FeCo3P4 (space group #6) by r2SCAN + SOC → magnetic anisotropy constant 0.010 MJ/m³, magnetic anisotropy energy 0.0028 meV per magnetic atom